Computed values

TiCu2Al [P2/m] by PBEsol -> density of states within about 0.4 eV of the Fermi energy 0.826 states/eV per atom
Ti [P6/mmm], Re substituting for Ti (11-fold site), 1 in 36 by PBEsol -> density of states within about 0.4 eV of the Fermi energy 1.226 states/eV per atom
BaMg2AuSi [I4mm], cadmium incorporated on the gold sublattice, substituted fraction x = 1/5 by PBEsol -> density of states within about 0.4 eV of the Fermi energy 0.421 states/eV per atom
CrPd14Te [P4/mmm], neutral chromium-on-palladium antisite (site 4 of 5), 32-atom host supercell by SOGGA -> density of states within about 0.4 eV of the Fermi energy 1.158 states/eV per atom, degree of spin polarisation around E_F 23.25 %, net spin magnetisation per cell 8.829 Bohr magnetons, largest atomic spin magnetic moment 2.871 Bohr magnetons